First-principles data

Zr4TaN4 (I4/m), +3% biaxial strain in the (001) plane, other dimensions held by GGA-PBEsol => DOS within ~0.2 eV of E_F 0.370 states/eV per atom, strain-induced change in total energy 41.50 meV/atom, average in-plane stress (σ_xx + σ_yy)/2 (tensile > 0) 16.26 GPa
AuPdTi (I4mm, no. 107), -2% uniaxial strain along [110] by SOGGA => DOS within ~0.2 eV of E_F 0.499 states/eV per atom, mean Fermi speed 3.733 10⁵ m/s, strain-induced change in total energy 5.743 meV/atom, tension-positive uniaxial stress -5.754 GPa
Nb₂PdS₆ (C2/m, no. 12), +2.4% biaxial strain in the (010) plane, other dimensions held by BEEF-vdW => DOS within ~0.2 eV of E_F 0.167 states/eV per atom
CoZn₃ (I4/mmm, no. 139) by GGA-PBEsol => DOS within ~0.2 eV of E_F 0.552 states/eV per atom, mean Fermi speed 3.757 10⁵ m/s
GePdTi (P-62m, no. 189), +1% uniaxial strain along [1-100] by GGA-PBEsol => DOS within ~0.2 eV of E_F 0.516 states/eV per atom, strain-induced change in total energy 0.688 meV/atom, tension-positive uniaxial stress 1.553 GPa
Ge₂Os₂Sc (I4/mmm, no. 139) by PBEsol+SOC => DOS within ~0.2 eV of E_F 0.717 states/eV per atom
calcium iridate (P6₃22, no. 182) by GGA-PBEsol => DOS within ~0.2 eV of E_F 0.548 states/eV per atom
AsInSr (P-6m2, no. 187) by revTPSS => DOS within ~0.2 eV of E_F 0.401 states/eV per atom, mean Fermi speed 5.921 10⁵ m/s
Ta2Pt2SiGe (Pm) by r2SCAN+rVV10 => DOS within ~0.2 eV of E_F 0.336 states/eV per atom
NSn₂Zn (P6₃/mmc, no. 194), on the lattice of Ti2ZnN by LAK => DOS within ~0.2 eV of E_F 0.283 states/eV per atom
InGa3PNBi2 (Pmm2) by revTPSS => DOS within ~0.2 eV of E_F 0.214 states/eV per atom
Nb2FeIr3 (Cmmm) by r2SCAN+rVV10 => DOS within ~0.2 eV of E_F 0.469 states/eV per atom, spin polarization ratio near the Fermi energy -29.09 %, maximum local spin moment 2.469 μB
Fe2Rh5Pt (I4/mmm) by BLYP+SOC => DOS within ~0.2 eV of E_F 0.973 states/eV per atom, maximum local spin moment 2.998 μB, maximum absolute site-resolved orbital moment m_orb 0.064 μB
GeHfRu (P-62m, no. 189) by DFT-LDA => DOS within ~0.2 eV of E_F 0.422 states/eV per atom
Al₃Cu₂Rh (P-3m1, no. 164) by BEEF-vdW => DOS within ~0.2 eV of E_F 0.239 states/eV per atom, G_Hill 59.01 GPa, Hill-averaged Young's modulus 155.1 GPa, elastic stiffness constant C11 245.4 GPa, elastic stiffness constant C12 105.2 GPa, elastic stiffness constant C13 69.22 GPa
Mn₂S₄Ti (Cm, no. 8) by SOGGA => DOS within ~0.2 eV of E_F 0.641 states/eV per atom, spin polarization ratio near the Fermi energy -3.89 %, maximum local spin moment 3.980 μB
PbLa2Se3 (P-3m1) by SCAN => DOS within ~0.2 eV of E_F 0.429 states/eV per atom
D019 GeMn₃, +0.75% uniaxial strain along [0001] by GGA-PBEsol => DOS within ~0.2 eV of E_F 1.258 states/eV per atom, spin polarization ratio near the Fermi energy 50.57 %, maximum local spin moment 1.483 μB, strain-induced change in total energy 0.533 meV/atom, tension-positive uniaxial stress 2.630 GPa; vs experiment: unstrained GeMn3 (D0_19, P63/mmc): ordered moment 2.4 μB (for Mn, 77 K, composition Mn3.4Ge)
AlCoNb (P6₃/mmc, no. 194) by r2SCAN+rVV10 => DOS within ~0.2 eV of E_F 0.443 states/eV per atom
FO₂Pd (C222₁, no. 20) by HSE03+SOC => DOS within ~0.2 eV of E_F 0.463 states/eV per atom
Co₂NiRu (Cm, no. 8), +0.75% shear strain between [100] and [010] by BLYP => DOS within ~0.2 eV of E_F 1.444 states/eV per atom, mean Fermi speed 2.497 10⁵ m/s, spin polarization ratio near the Fermi energy -7.21 %, maximum local spin moment 1.274 μB
Al₄AsN₂P (Cm, no. 8) by WC => DOS within ~0.2 eV of E_F 0.082 states/eV per atom
CoRu₃Ta₄ (I4/mmm, no. 139) by OFR2 => DOS within ~0.2 eV of E_F 0.858 states/eV per atom, spin polarization ratio near the Fermi energy -5.56 %, maximum local spin moment 1.390 μB
AsC₄HfZr₄ (I4/mmm, no. 139) by DFT-LDA => DOS within ~0.2 eV of E_F 0.209 states/eV per atom
Pt₆SnTa (P4/mmm, no. 123), -3% biaxial strain in the (001) plane by OFR2 => DOS within ~0.2 eV of E_F 0.591 states/eV per atom, strain-induced change in total energy 33.43 meV/atom, average in-plane stress (σ_xx + σ_yy)/2 (tensile > 0) -11.85 GPa
Ag₃Pt (Pm-3m, no. 221), at 12 GPa by GGA-PBEsol (remark: doubtful: the k-mesh, or the interpolation on it, may be too coarse) => DOS within ~0.2 eV of E_F 0.308 states/eV per atom, mean Fermi speed 7.982 10⁵ m/s
Cr₆MoNb (P4/mmm, no. 123), +2.25% shear strain between [100] and [001] by r²SCAN => DOS within ~0.2 eV of E_F 0.504 states/eV per atom, strain-induced change in total energy 1.840 meV/atom, shear component of the stress tensor 2.018 GPa
Ni2AgAl4 (R3m) by HSE => DOS within ~0.2 eV of E_F 0.328 states/eV per atom
Zr3NbTi2Ge4 (Amm2) by PBEsol+SOC => DOS within ~0.2 eV of E_F 0.855 states/eV per atom
MnPd5 (Cmmm) by r²SCAN => DOS within ~0.2 eV of E_F 0.791 states/eV per atom, spin polarization ratio near the Fermi energy -15.17 %, maximum local spin moment 4.020 μB
Ca₃HgZn₃ (Imm2, no. 44) by DFT-LDA => DOS within ~0.2 eV of E_F 0.745 states/eV per atom
HfSnS2Te2 (P-3m1), +2% biaxial strain in the (0001) plane, other dimensions held by HSE06+D3(BJ) => DOS within ~0.2 eV of E_F 0.122 states/eV per atom